Simulation summary

| Crystal | Case | Functional | Remark | Result |
|---|---|---|---|---|
| RuCp adsorbed on Ru(0001) | - | r2SCAN+rVV10//rev-vdW-DF2 | the same calculation in rev-vdW-DF2 missed its lab check | energy of formation from Ru(s), CH₄(g) and H₂(g) 5.45 eV |
| atomic H on C-precovered Mo(110) (5.3 C/nm²) | A = 1.12 nm² | rev-vdW-DF2 | this method missed its lab check on clean surfaces; the surface itself rearranges; the layer rearranges into a lower form than its reference | formation energy with H₂(g) as the reference state -0.86 eV; adsorption energy penalty vs. the clean surface (positive = weaker binding) -0.16 eV |